Computed values

crystal & space group & functional & magnetic moment per atom [μ_B/atom] \\
\hline
MgCdZn2Te2Se2 & P21212 & r2SCAN & 0.00 \\
Tl2Se2O7 & C2/c & r2SCAN+rVV10 & 0.00 \\